cubic calcium titanium trioxide
functional: HSE06
calculated smallest direct band-gap energy E_g,dir: 3.91 eV
measured: CaTiO3 (orthorhombic perovskite, Pnma): smallest direct gap 3.5 eV (Gamma-Gamma, approximate)

CaCoCrWSe6 (space group P-1, no. 2)
functional: r²SCAN
calculated smallest direct band-gap energy E_g,dir: 0.06 eV

K2NaCr3H12 (space group Pmna, no. 53)
functional: r²SCAN
calculated smallest direct band-gap energy E_g,dir: 2.09 eV

Rh2WO6 (space group P4_2/mnm, no. 136)
functional: r2SCANh
calculated smallest direct band-gap energy E_g,dir: 0.99 eV
theoretical density: 8.38 g cm⁻³
energy relative to competing phases: -10 meV atom⁻¹

Cu5FeO4 (space group P-1, no. 2)
functional: HSE06
calculated smallest direct band-gap energy E_g,dir: 2.02 eV
theoretical density: 5.18 g cm⁻³
energy relative to competing phases: 41 meV atom⁻¹

LiZnScN2 (space group P3m1)
functional: HSE06
calculated smallest direct band-gap energy E_g,dir: 3.45 eV

ZrSn2O4 (space group C2/m, no. 12)
functional: HSE06
calculated smallest direct band-gap energy E_g,dir: 2.52 eV
calculated band gap in the presence of spin-orbit coupling: 2.17 eV

zinc orthosilicate phase III
functional: HSE06
calculated smallest direct band-gap energy E_g,dir: 4.71 eV
measured: Zn2SiO4 (willemite, R-3): band gap 5.4 eV

L21 Fe2HfSi
functional: HSE06
calculated smallest direct band-gap energy E_g,dir: 2.05 eV

S (space group P3121)
functional: r2SCAN+rVV10
calculated smallest direct band-gap energy E_g,dir: 2.47 eV

Cs7Sc4VS12 (space group P3m1)
functional: HSE06
calculated smallest direct band-gap energy E_g,dir: 2.50 eV
theoretical density: 3.64 g cm⁻³
energy relative to competing phases: 84 meV atom⁻¹

Y4TiF16 (space group P-1, no. 2)
functional: HSE06
calculated smallest direct band-gap energy E_g,dir: 6.10 eV

Ca4NiO5 (space group P4/nmm, no. 129)
functional: r2SCAN+U
calculated smallest direct band-gap energy E_g,dir: 2.89 eV

Nb2MoO6 (space group P2_1/m, no. 11)
functional: HSE06
calculated smallest direct band-gap energy E_g,dir: 0.99 eV
theoretical density: 6.27 g cm⁻³

ScGaHfO5 (space group Pnma, no. 62)
functional: r2SCAN+rVV10
calculated smallest direct band-gap energy E_g,dir: 4.23 eV

cobalt(III) oxide hydroxide (space group R3m, no. 160)
functional: HSE06
calculated smallest direct band-gap energy E_g,dir: 4.24 eV